At the hybrid DFT (HSE06) level, Ag7Cu (space group Fm-3m, cubic) (remark: doubtful: it includes the strain energy of another functional's geometry) shows an E_f of 0.04 eV/atom.